Task: estimate the rVV10 result for Cu3ZnO4 (Pm-3m) (remark: doubtful: the cell and its end members may not have kept one structure).
Answer: excess enthalpy over a mechanical mixture of Fm-3m ZnO and Fm-3m CuO -0.578 meV per atom

Task: estimate the mBEEF result for ZrSi2C3 (Imm2).
Answer: atomic volume 12 Å^3/atom

Task: estimate the r2SCAN meta-GGA result for KNO3 (R3m) (remark: doubtful).
Answer: directionally averaged hole effective mass (harmonic mean) 3.476 mₑ

Task: estimate the vdW-DF2 result for Zn3Cu3Mg2 (Amm2) (remark: doubtful: this method may have relaxed the cell to another structure than the given one).
Answer: mean density of states in a window of roughly ±0.2 eV centred on E_F 0.283 states/eV per atom